With r2SCAN shifted to the HSE06 gap, we obtain for Ag3Sc3TiSe8 (R-3m) a refractive index at 589 nm (across c) of 3.82 and a refractive index at 589 nm (along c) of 3.58. Calculations on YBr2F (Immm) with r2SCAN+rVV10 shifted to the HSE06 gap yield a refractive index at 589 nm (along a) of 1.90, a refractive index at 589 nm (along b) of 1.67 and a refractive index at 589 nm (along c) of 1.84. Calculations on C6H10Ag2I2N2S2 (P-1) with r2SCAN+rVV10 shifted to the HSE06 gap yield a refractive index at 589 nm (at 39° from c) of 2.00, a refractive index at 589 nm (at 20° from a) of 2.19 and a refractive index at 589 nm (at 53° from c) of 2.55. With r2SCAN+U shifted to the HSE06 gap, we obtain for delafossite AgCrO2 (R-3m) a refractive index at 589 nm (across c) of 2.57 and a refractive index at 589 nm (along c) of 2.48. With r2SCAN shifted to the HSE06 gap+SOC, we obtain for CsGeAt3 (R3m) a refractive index at 589 nm (across c) of 3.02 and a refractive index at 589 nm (along c) of 2.78. With r2SCAN shifted to the HSE06 gap, we obtain for BaUZrO6 (P-31c) a refractive index at 589 nm (across c) of 2.02 and a refractive index at 589 nm (along c) of 1.86. With r2SCAN+rVV10 shifted to the HSE06 gap, we obtain for tellurium tetrabromide (TeBr4) (C2/c) a refractive index at 589 nm (along b) of 2.61, a refractive index at 589 nm (at 30° from a) of 2.66 and a refractive index at 589 nm (at 30° from c) of 2.84. Calculations on Sr3Mn2ZrO9 (P-3m1) with r2SCAN+U shifted to the HSE06 gap yield a refractive index at 589 nm (across c) of 2.38 and a refractive index at 589 nm (along c) of 2.39. Calculations on Na2MgPt2O6 (C2/m) with r2SCAN shifted to the HSE06 gap yield a refractive index at 589 nm (perpendicular to the ab plane) of 1.99, a refractive index at 589 nm (along b) of 2.28 and a refractive index at 589 nm (along a) of 2.29. With r2SCAN+U shifted to the HSE06 gap, we obtain for K2NiPuO6 (I4/mmm) a refractive index at 589 nm (across c) of 2.53 and a refractive index at 589 nm (along c) of 2.48. With r2SCAN shifted to the HSE06 gap, we obtain for FeGa2Se4 (P-42m) a refractive index at 589 nm (across c) of 2.91 and a refractive index at 589 nm (along c) of 2.94. Calculations on monoclinic barium magnesium disilicate with r2SCAN shifted to the HSE06 gap yield a refractive index at 589 nm (at 47° from a) of 1.69, a refractive index at 589 nm (at 26° from c) of 1.69 and a refractive index at 589 nm (along b) of 1.71. Calculations on LiTlPbCl6 (P-31c) with r2SCAN+rVV10 shifted to the HSE06 gap yield a refractive index at 589 nm (across c) of 2.12 and a refractive index at 589 nm (along c) of 2.11. With r2SCAN+rVV10 shifted to the HSE06 gap, we obtain for CuInHfTe2Se (Cmcm) a refractive index at 589 nm (along a) of 4.82, a refractive index at 589 nm (along b) of 4.72 and a refractive index at 589 nm (along c) of 4.95. Calculations on Mg14CdZnO16 (Pmmm) with r2SCAN shifted to the HSE06 gap yield a refractive index at 589 nm (along a) of 1.77, a refractive index at 589 nm (along b) of 1.76 and a refractive index at 589 nm (along c) of 1.75. Calculations on CsCoCl3·2H2O (Pcca) with r2SCAN+U shifted to the HSE06 gap yield a refractive index at 589 nm (along a) of 1.71, a refractive index at 589 nm (along b) of 1.64 and a refractive index at 589 nm (along c) of 1.67.